Calculated properties

Cu3AsS4 [I-42m], Sn substituting for S, 1 in 16 by PBEsol → substitution energy E_sub 1.06 eV
Al5CuIr4(101) [P4/mmm, No. 123], 8.8 Å film by r2SCAN → E_vac − E_F 4.17 eV
Al5CoY [P4/mmm, No. 123] by TM → density of states within about 0.4 eV of the Fermi energy 0.316 states/eV per atom
AlPdTi [P63/mmc, No. 194] by MS-B86bl → density of states within about 0.2 eV of the Fermi energy 0.721 states/eV per atom
SeV [Cmcm, No. 63], Na_V, 1 in 16 by PBEsol (remark: doubtful: the moment doesn't fit the electron count, so bands are partly filled on this k-mesh) → calculated widest DOS gap near the Fermi level E_F 0.201 eV, calculated energy separation between the highest filled and lowest empty states 0.000 eV
GaGePt2Sr [P4/nmm, No. 129] by HISS → density of states within about 0.4 eV of the Fermi energy 0.450 states/eV per atom
AlAs8BGa6 [Pm, No. 6], neutral B_As (site 7 of 8), 32-atom cell by LDA → calculated energy separation between the highest filled and lowest empty states 0.000 eV
AsScZr2 [Cmcm, No. 63], P_As, 1 in 6 by PBEsol → density of states within about 0.4 eV of the Fermi energy 0.885 states/eV per atom
Ge3Hf3Zr2 [P63/mcm, No. 193], Sc_Zr, 1 in 8 by r2SCAN (remark: doubtful) → substitution energy E_sub -0.04 eV
Al3InN3P [Pm, No. 6], neutral V_Al (site 1 of 3), 32-atom cell, from the pure elements by SevenNet-l3i5 (machine-learned potential) → formation enthalpy 4.48 eV
MgGa2Te4 [C2] by HSE06 → direction-averaged hole mass m_h (harmonic mean) 0.331 m0
GaIn3SSe3 [P1, No. 1] by HSE06+D3 → calculated E_gap 1.46 eV
Ba3NiO4 [R-3c, No. 167], Cd_Ni, 1 in 4 by BEEF-vdW → calculated energy separation between the highest filled and lowest empty states 0.753 eV
IrSrZn2(10-10) [P63/mmc, No. 194], 3.7 Å film by HSE06 → calculated E_gap 0.00 eV
Cu4La4OS7 [R3m, No. 160] by evGW0@PBEsol → calculated E_gap 2.60 eV
C3NH5Br [P-1, No. 2] by rVV10 (remark: doubtful) → direction-averaged hole mass m_h (harmonic mean) 3.702 m0